{"compound": "trigonal MgHg2Te3", "space_group": "P3m1, #156", "system": "neutral Va_Te center (site 1 of 6), 48-atom cell, from the pure elements", "method": "SevenNet-0+D3(BJ) (machine-learned potential)", "formation energy [eV]": 1.0}
{"compound": "FrNa2AsS4", "space_group": "I-42m", "system": "(100) surface, 10.8 Å film", "method": "SCAN+rVV10", "remark": "doubtful: it includes the strain energy of another functional's geometry", "E_surf [J/m²]": 0.3}